orthorhombic RhSi (Pnma, no. 62), C interstitial (C_i), another low site, C next to 3 Si and 2 Rh, 1.43 Å from the nearest ideal Rh site | r2SCAN meta-GGA | C LVM energy (lowest of 3 modes, fixed host) 61 meV | C LVM energy (middle of 3 modes, fixed host) 87 meV | highest of the three localised-mode energies of carbon (frozen host) 96 meV